Simulation summary

At the HSE06+D3(BJ) level, Ti3S4Te2 in P3m1 shows a formation energy per atom of -1.33 eV/atom.

At the DFT-LDA level, FeCo4Ge3 in P4/mmm (remark: doubtful: it includes the strain energy of another functional's geometry) shows a formation energy per atom of -0.07 eV/atom.

According to DFT (PBEsol), the Re-Fe compound ReFe4 in I4/mmm has a formation energy per atom of 0.02 eV/atom.

According to DFT-LDA, RbKPdC2 in P3m1 has a formation energy per atom of 0.07 eV/atom.